{"compound": "reaction Co(CO)3(NO)* → Co(CO)2(NO)* + CO* on the Al/Co termination of CoAl(110) precovered by H at 4.4 per nm²", "system": "supercell area of 0.91 nm²", "method": "r2SCAN+rVV10//rev-vdW-DF2", "remark": "the same calculation in rev-vdW-DF2 missed its lab check on clean surfaces' barriers; the slab's lower magnetic state isn't used", "reaction barrier measured from the adsorbed reactant [eV]": 0.33, "apparent activation barrier, referenced to the gas-phase reactant [eV]": -3.08, "transition-state energy relative to that on the clean surface, both referenced to the gas phase [eV]": 0.04}
{"compound": "pristine Cu(111) slab", "system": "band of the S-C stretch of CH2 bonded to C and S (one mode per cell) at the reacting site after the step EtSH → SEt* + H* (EtSH dissociates at a bond to H), 0.9 nm² surface cell", "method": "DFT-PBEsol", "remark": "the product may have lower forms", "average length of the bonds undergoing the stretching vibration [Å]": 1.851}
{"compound": "wurtzite gallium nitride", "system": "Ga-Cd pair (Ga_i–Cd_Ga), minimum-energy configuration at every charge state", "method": "DFT-HSE06", "remark": "not checked against measurements", "(+2/0) charge transition level above the VBM at -1.5% hydrostatic volume change [eV]": 2.797, "(+2/0) charge transition level above the VBM at +1.5% hydrostatic volume change [eV]": 2.712, "(+2/0) charge transition level above the VBM at -2% biaxial strain in the (001) plane [eV]": 2.611, "(+2/0) charge transition level above the VBM at +2% biaxial strain in the (001) plane [eV]": 2.713, "(+2/0) charge transition level above the VBM at -1% strain under uniaxial stress along [100], most favorable defect orientation [eV]": 2.694, "(+2/0) charge transition level above the VBM at +1% strain under uniaxial stress along [100], most favorable defect orientation [eV]": 2.723}
{"compound": "amorphous In-Ga-Zn oxide (In:Ga:Zn = 3:1:1)", "system": "O atom (bonded to 3 In; to 3 In and 1 Ga without the defect; 2.68 Å from the defect) at an O vacancy (charge +2; the missing O was bonded to 4 In; nearest metals In at 2.2 Å, In at 2.6 Å, In at 2.7 Å, In at 3.1 Å and In at 3.6 Å)", "method": "DFT-r2SCAN", "remark": "such values missed their lab check; a learned potential made the glass", "electric quadrupole coupling constant C_Q of the O-17 nucleus [MHz]": 4.16, "ηQ": 0.46}
{"compound": "interstitial hydrogen near the Si3N4/Si(111) heterointerface", "system": "2.4 Å from interface 2 into the Si, q = +1: bonded to 1 Si, q = -1: bonded to 1 Si", "method": "DFT-HSE06", "remark": "one site in one model; one charge is only metastable; this method missed its lab check; includes rebonding", "vertical charge transition level above the Si VBM (charge 0 → +1) [eV]": 0.63, "E_rel (q: 0 → +1, after the vertical transition) [eV]": 1.11, "mass-weighted structural difference between the equilibrium geometries in charge states +1 and 0 [amu^½ Å]": 7.6}
{"compound": "intermediate species in the vapor-phase ligand exchange of RuF5 with Al(CH3)2Cl producing RuClF4 and Al(CH3)2F", "system": "quartet, with both the old and the new bonds", "method": "PBE0-D3(BJ)//ωB97X-D3(BJ)", "remark": "not checked against measurements", "enthalpy at 298 K with respect to the infinitely separated reactants [kJ/mol]": -211.9}
{"compound": "inward N diffusion at stepped Rh(211)", "system": "N coverage 9.9 nm⁻² (7 per cell), least strongly bound atom, lowest-energy adsorption site → lowest-energy subsurface site (depth ≤ 2.15 Å), others stay on the surface", "method": "BEEF-vdW on rescaled rev-vdW-DF2 geometries", "remark": "not checked against measurements; metastable, as a structure with two adatoms bonded lies lower; a whole plane shifted sideways, so it may depend on the slab's size", "overall energy barrier without zero-point correction [eV]": 0.83}
{"compound": "tantalum trialuminide", "space_group": "No. 139", "system": "TiAl3-type (D022) structure, pulled in tension along [001] under a constant hydrostatic pressure of 8 GPa, other stresses allowed to relax, with stress and strain zeroed at the pressurized state", "method": "RPBE", "true stress at 15% elongation [GPa]": 30.9}
{"compound": "Al4Sb3As", "space_group": "No. 215", "system": "Bi on the As site (Bi_As), chemically ordered alloy, growth conditions giving the lowest formation energy, Δμ(Bi) = 0 eV, Δμ(As) = -1.22 eV with respect to elemental Bi and As", "method": "r2SCAN+rVV10 with HSE06 band edges", "remark": "not checked against measurements", "E_f(q = 0, EF = E_VBM) [eV]": -0.12, "defect formation enthalpy with the Fermi energy at midgap [eV]": -0.12}
{"compound": "crystalline BAs (F-43m) containing 6.25 Ge_B impurities per hundred B sites (2.3×10²¹ cm⁻³)", "system": "neutral dopants in a periodic supercell, undoped r2SCAN lattice parameters, without SOC", "method": "TASK on r2SCAN geometries", "remark": "the same calculation in HSE06 missed its lab check", "electron optical mass [m₀]": 0.386, "ħω_p [eV]": 2.85}
{"compound": "In-Ga-O in the amorphous phase (In:Ga at. ratio 3:1)", "system": "In atom (neighbours O at 2.07, 2.11, 2.16 and 2.20 Å; H at 1.79 Å; nearest metal In at 3.36 Å; 1.79 Å from the defect) at interstitial H (charge -1; as H on metal; nearest metals In at 1.8 Å, In at 1.9 Å, In at 3.0 Å, In at 3.1 Å and In at 3.1 Å)", "method": "HSE06 on r2SCAN geometries", "remark": "such values missed their lab check, which had only other elements; a learned potential made the glass; usually not the lowest form at this charge", "¹¹⁵In NMR quadrupolar coupling parameter C_Q [MHz]": -139, "ηQ": 0.72}
{"compound": "a single W adatom on Ru(0001) with Ge in a quarter of its top layer", "method": "transition-state theory on r2SCAN+rVV10", "remark": "not checked against measurements; the slab's magnetism may be an artefact; the added element's arrangement is assumed; the prefactor is assumed, and may be tenfold off", "Γ_hop per path in the easiest direction at 25 °C [s⁻¹]": 0.32, "Γ_hop per path in the easiest direction at 100 °C [s⁻¹]": 190, "Γ_hop per path in the easiest direction at 250 °C [s⁻¹]": 290000, "Γ_hop per path in the easiest direction at 400 °C [s⁻¹]": 1.8e+07}
{"compound": "hexagonal La2O3", "space_group": "P-3m1", "system": "Zr on La's site next to a vacancy of O, charge +2, spin 1/2, on the O site with 4 La at a mean 2.39 Å, about C3v symmetry, nucleus: O with 6 La at 2.63 to 2.80 Å, 2.63 Å from the atom with the most spin, mean of 3 alike", "method": "DFT-HSE06", "isotropic part of the ¹⁷O hyperfine tensor [MHz]": -4.01, "anisotropic part b of the ¹⁷O hyperfine interaction (A∥ = a_iso + 2b) [MHz]": -1.47, "¹⁷O NQCC [MHz]": 0.55, "quadrupolar asymmetry parameter ηQ": 0.68, "spin density integrated over the atom's Voronoi cell [electrons]": 0.037, "net p-electron spin within the atom's projector augmented-wave sphere [electrons]": 0.004}
{"compound": "titanium disilicide", "space_group": "No. 63", "system": "argon trapped by the titanium vacancy, Ar coordinated by 10 Si and 2 Ti", "method": "r2SCAN+rVV10 on rescaled r2SCAN geometries", "remark": "not checked against measurements; the lowest interstitial has a host atom off its site, which may take a high barrier to reach; the small cell strains the interstitial, raising its energy", "vacancy trapping energy of interstitial argon neglecting zero-point energy (positive when trapping is favorable) [eV]": 4.28, "zero-point-corrected vacancy binding energy E_bind of interstitial Ar (ZPE from r2SCAN, positive when binding is favorable) [eV]": 4.28}
{"compound": "bilayer of PtSSe (Se-Pt-S from the bottom) on H-MoTe2 in AbA BcA stacking", "system": "stacking sequence read from the bottom up, capital letters denote anions, lattice-matched by strain", "method": "optB86b-vdW", "remark": "not checked against measurements", "out-of-plane potential difference (top minus bottom, in vacuum) [mV]": -958.1, "rigid-layer shear mode frequency [cm^-1]": 17.2, "interlayer breathing mode of rigid layers [cm^-1]": 24.9}
{"compound": "amorphous indium gallium zinc oxide with an atomic ratio of In:Ga:Zn = 3:2:1", "system": "O atom (bonded to 1 In, 2 Ga and 1 Zn; 3.51 Å from the defect) at interstitial H (charge -1; as H on metal; nearest metals In at 1.8 Å, Ga at 2.5 Å, Zn at 2.7 Å, In at 3.0 Å and Ga at 3.1 Å)", "method": "DFT-r2SCAN", "remark": "not checked against measurements; a learned potential made the glass; usually not the lowest form at this charge; without the cell's charged background, about 0.2 eV higher per unit of positive charge; with the core hole its sign may differ", "initial-state O 1s core-level shift (CLS) from the mean O binding energy in the defect-free film [eV]": 0.53, "O 1s BE shift (initial state only, same atom, defective minus pristine) [eV]": -0.39}
{"compound": "titanium carbide", "space_group": "No. 225", "system": "Bi diffusion by exchange with a vacancy, substituting for Ti, as a complex with a vacant Ti site", "method": "PBEsol on r2SCAN geometries", "remark": "not checked against measurements; a lower path may be missing; activation energies built on it missed their lab check", "migration barrier in all three dimensions [eV]": 6.00, "peak energy of the highest impurity–vacancy exchange step, measured from the most strongly bound impurity–vacancy pair [eV]": 6.00}
{"compound": "fourth intermediate in the aqueous cleavage of the Si-N bond of Si(NH2)F2-N(SiH3)2 (a cluster model of silicon nitride) by water (helped by NH3)", "system": "3 further explicit waters, etchant at 1 mol/L, associative path; at this point: adduct", "method": "ωB97M-V/SMD//B3LYP-D4", "WBI of the Si–N bond to the leaving group": 0.60, "intrinsic atomic orbital partial charge on the central silicon atom [e]": 1.84, "partial charge on the leaving nitrogen from intrinsic atomic orbital analysis [e]": -1.32}
{"compound": "hydroxylated monoclinic ZrO2(-111), with 4.5 bridging OH per nm²", "system": "surface O atom (bonded to H and Zr; accepting an H bond from O; 0.4 Å above the adsorbate-free surface's top heavy atom) beside intact adsorbed EtCOOH, coverage 0.75 per nm²", "method": "r2SCAN ΔSCF on r2SCAN+rVV10 geometries", "remark": "its lab check passed, but had no case like this; at best metastable, as a reacted form is lower; a bond of the surface opens", "EB(O 1s) (adsorbate-free surface E_vac = 0, calibrated to one experimental line) [eV]": 536.43, "O 1s relative binding energy (substrate line set to zero) [eV]": 1.77, "initial-state contribution to the O 1s core-level shift relative to the substrate peak [eV]": 0.48, "final-state contribution to the O 1s core-level shift relative to the substrate peak [eV]": 1.29}
{"compound": "tantalum nitride", "space_group": "No. 189", "system": "solute Ge atoms, Δμi ≤ 0 and vacancy E_f ≥ 0 as the only bounds on the rich limits, no limits from other compounds", "method": "optB86b-vdW on r2SCAN geometries", "remark": "the same calculation in r2SCAN missed its lab check; may not be converged with the cell's size; this route is in doubt", "equilibrium Ea for Ta-vacancy-assisted diffusion from the ground-state site, Ta-rich [eV]": 7.22, "equilibrium activation energy Q for diffusion via Ta vacancies in the N-rich limit, measured from its lowest-energy site [eV]": 4.54}
{"compound": "hydroxylated α-Al2O3(0001) with a bridging OH density of 15.3 nm⁻²", "system": "band of the symmetric Hf-O stretch of O bonded to two Al and Hf (mixed with the Al-O stretch of O bonded to two Al and Hf; skeletal bend at Al bonded to six O; one mode per cell) at the reacting site after the step O-H* + O-Hf(OH)3* → (O)2Hf(OH)2* + H2O (earlier: HfCl4 binds at O-H and loses Cl as HCl, then H2O replaces the grafted group's Cl with OH, releasing HCl (three times)), 1.4 nm² surface cell", "method": "DFT-PBEsol", "remark": "not checked against measurements; the product may have lower forms", "out-of-plane IR intensity per cell [km/mol]": 31}
{"compound": "iridium monosilicide", "space_group": "No. 62", "system": "S in an interstitial position (S_i), favoured position for S, neighbours 1 Si and 3 Ir, strong Si relaxation off the ideal lattice, S supplied by S2 gas", "method": "r2SCAN+rVV10 on rescaled r2SCAN geometries", "remark": "not checked against measurements", "dissolution energy neglecting zero-point vibrations [eV]": 2.18, "zero-point-corrected dissolution energy (zero-point term from r²SCAN) [eV]": 2.24}
{"compound": "single H atom on RuSi (CsCl type) (110) terminated by both Ru and Si, with 6.2 preadsorbed P per nm²", "system": "supercell area of 0.97 nm²", "method": "r2SCAN+rVV10//rev-vdW-DF2", "remark": "the same calculation in rev-vdW-DF2 missed its lab check on clean surfaces", "ΔE_form, H2(g) reference [eV]": -0.10, "shift in adsorption energy vs. the clean surface (positive if weaker) [eV]": 0.17}
{"compound": "cubic Sc2O3", "space_group": "Ia-3", "system": "N on O's site next to N on O's site, in its lowest form at each charge", "method": "DFT-HSE06", "remark": "the supercell may bias an open shell's anisotropy; not checked against measurements", "minimum principal component of the elastic dipole tensor, charge state +1, Fermi level at the valence band maximum (positive for expansion) [eV]": -3.9, "second-largest principal value of the elastic dipole tensor Pij at q = +1 with the Fermi level at the valence band edge (positive sign for expansion) [eV]": 2.8, "highest principal component of the elastic dipole tensor, P_max (charge state +1, Fermi level at the valence band maximum, positive for expansion of the host) [eV]": 11.4}
{"compound": "Pca2_1 ZrO2 (111) slab in vacuum (6 cation layers)", "system": "polar axis c, with 1 × (OH⁻ added on the positive face and H⁺ added on the negative face), doped with 1 Al for Zr and 1 interstitial H per 46 Å² cell, dopants in the outermost cation layer at the polarization's positive face", "method": "r2SCAN on r2SCAN+rVV10 geometries", "remark": "not checked against measurements", "reaction energy for Al doping that consumes corundum and H2O and yields monoclinic ZrO2 [eV per Al]": -0.232}
{"compound": "In-Ga-O in the amorphous phase (In:Ga at. ratio 1:2)", "system": "O atom (bonded to 1 In and 2 Ga; 2.94 Å from the defect) at an O vacancy holding one H (charge -1; as H on metal; the missing O was bonded to 1 In and 2 Ga; nearest metals Ga at 1.5 Å, In at 1.6 Å, Ga at 2.3 Å, Ga at 3.3 Å and In at 3.4 Å)", "method": "DFT-r2SCAN", "remark": "not checked against measurements; a learned potential made the glass; metals trap two of the electrons, and in HSE06 such forms are almost never as stable as charge +1; without the cell's charged background, about 0.2 eV higher per unit of positive charge; with the core hole its sign may differ", "initial-state O 1s core-level shift (CLS) from the mean O binding energy in the defect-free film [eV]": 0.74, "O 1s BE shift (initial state only, same atom, defective minus pristine) [eV]": 0.19}
{"compound": "isolated AlN(10-10) slab of 6 cation planes built from the P6_3mc wurtzite phase", "system": "unpassivated slab, 3×2 in-plane supercell, 1 Sc in place of Al per 92 Å², dopants mid-slab", "method": "r2SCAN+rVV10", "remark": "not checked against measurements; the k-mesh can miss a band edge", "IE (higher-E_vac face) [eV]": 5.85, "lower of the two faces' vacuum levels minus the valence band edge energy [eV]": 5.82, "higher-vacuum-level-side electron affinity [eV]": 2.65, "electron affinity relative to the lower of the film's two vacuum levels [eV]": 2.62, "calculated bandgap energy (counting any surface states) [eV]": 3.2}
{"compound": "Al8SbAs7", "space_group": "No. 216", "system": "Zr on the Al site (Zr_Al), ordered alloy, 16e, As×4 at 2.48 Å on average, optimal growth conditions for the defect, Δμ_Zr = -1.6 eV, Δμ_Al = -0.17 eV (elemental reference)", "method": "r2SCAN with HSE06 band edges", "remark": "not checked against measurements", "E_f(q = +1, EF = E_VBM) [eV]": 1.11, "E_f(q = -1, EF = E_VBM) [eV]": 4.30, "defect formation enthalpy with the Fermi energy at midgap [eV]": 1.93}
{"compound": "amorphous In-Zn oxide (In:Zn = 1:3)", "system": "O atom (bonded to 3 In and 1 Zn at 1.95 to 2.32 Å), defect-free, quenched sample 7", "method": "r2SCAN with semicore states", "remark": "such values missed their lab check; a learned potential made the glass", "electric quadrupole coupling constant C_Q of the O-17 nucleus [MHz]": 2.13}
{"compound": "gaseous Mo(MeCp)(NO)", "system": "name: (methylcyclopentadienyl)(nitrosyl)molybdenum", "method": "CCSD(T)//ωB97X-D3(BJ)", "remark": "not checked against measurements; a ground state's spin is unsure; spin-contaminated", "vertical IE [eV]": 6.58, "adiabatic ionisation potential (AIP) [eV]": 6.33, "EA_v [eV]": 1.19, "AEA [eV]": 1.39}
{"compound": "α-cristobalite SiO2(101) surface with 4.9 single silanol groups per nm²", "system": "C atom (in C12H14Y; bonded to H, 2 C and Y; one of 8 alike) of the adsorbed product of the step O-H* + Y(MeCp)3 → O-Y(MeCp)2* + MeCpH, 0.61 nm⁻² coverage", "method": "PBEsol ΔSCF on r2SCAN+rVV10 geometries", "remark": "not checked against measurements; the product may have lower forms", "core-level C 1s binding-energy shift (relative to C bonded to H, 2 C and Y in gaseous Y(MeCp)3, C-C 1.41 Å, C-Y 2.72 Å) [eV]": -0.19}
{"compound": "(Mg, Ti) co-doped layered hexagonal GaN with 8.33% Mg and 8.33% Ti on the cation sites, layers held flat", "system": "epitaxially strained to the (0001) plane of the wurtzite phase at -2% biaxial strain, single Ga40Mg4Ti4N48 SQS", "method": "r2SCAN+rVV10", "remark": "not checked against measurements", "lattice parameter a [Å]": 3.140, "unit-cell dimension along the c axis [Å]": 5.134}